Simulation summary

Task: estimate the PBE result for a (10-10) slab of Sc2VN3 (P-3m1) (13.3 Å thick film).
Answer: average nearest-neighbor distance 2.082 angstrom, film thickness (nucleus to nucleus) 12.20 angstrom and smallest interatomic separation 1.856 angstrom

Task: estimate the RPBE result for the (11-20) surface of Sn2CGe (R3m) (6.0 Å film).
Answer: IP 4.25 eV

Task: estimate the PBE result for beta-brass (CuZn) (Pm-3m).
Answer: electronic density of states near the Fermi level (within about 0.2 eV) 0.252 states/eV per atom and average vF 12.85 10⁵ m/s

Task: estimate the HSE06@PBE result for In2AlP3 (P3m1).
Answer: calculated widest DOS gap near the Fermi level EF 1.949 eV and calculated occupied-unoccupied gap 1.949 eV

Task: estimate the PBEsol result for a neutral In vacancy defect in ordered ScIn0.5Al0.5O3 (R3) (40-atom supercell, elemental reference states).
Answer: energy of formation 7.81 eV

Task: estimate the PBEsol result for neutral As on the In site in ordered In0.5Al0.5P0.5As0.5 (R3m) (28 atoms per supercell).
Answer: mean radial displacement of the defect's first coordination shell (positive outward) -0.013 angstrom and maximum change in position of a host atom 0.098 angstrom

Task: estimate the r²SCAN result for a (001) slab of anti-rutile Ti2N (7.6 Å thick film).
Answer: work function Φ 3.12 eV

Task: estimate the r²SCAN result for a (001) slab of InCl (Cmcm) (20.3 Å thick film).
Answer: electron affinity (EA) 3.23 eV